tetragonal ReMoO$_6$ (P4/mmm, #123) by r2SCAN+rVV10 (remark: doubtful: the cells may differ in a second way, such as a distortion that only some of them made, so their differences needn't come from the stated change) -> energy relative to the P4212 order 2.789 meV/atom